Computed values

When the reaction Si-CH3 + HF → Si-F + CH4 of one molecule with one Si-CH3 bond in a-SiCN:H (39 at.% H, Si36N22C28H54) (at one 1.87 Å bond picked for a low transition state, with the attacked Si bonded to 2 N and 2 C, and the leaving C to 3 H and 1 Si at angles of 110°, 111° and 113° to the bond) is calculated with r2SCAN+rVV10 (remark: this method missed its lab check on reaction energies; the glass is a bond-switching model), the free energy change of the reaction at 25 °C with the by-product evolved as gas and every gaseous species at 1 bar is -1.59 eV, the free energy change of the reaction at 400 °C with the by-product evolved as gas and every gaseous species at 1 bar is -1.55 eV and the free energy change of the reaction at 900 °C with the by-product evolved as gas and every gaseous species at 1 bar is -1.45 eV. We ran r2SCAN+rVV10 on the reaction Si-O + HF → Si-F + H-O of one molecule with one Si-O bond in OSG (SiCOH) with two methyl groups per three Si atoms (modeled as Si27C18O45H54) (at one 1.64 Å bond picked for a low transition state, with the attacked Si bonded to 3 O and 1 C, and the leaving O to 2 Si at an angle of 127° to the bond) (remark: this method missed its lab check on reaction energies; the glass is a bond-switching model) and found that its ΔrG at 25 °C and gas partial pressures of 1 bar each is -0.12 eV, its ΔrG at 400 °C and gas partial pressures of 1 bar each is 0.42 eV and its ΔrG at 900 °C and gas partial pressures of 1 bar each is 1.12 eV.